{"compound": "francium tungsten bromide Fr2WBr6", "space_group": "Fm-3m", "system": "(111) face, 6.2 Å film", "method": "r2SCAN+rVV10", "workfunction [eV]": 4.03}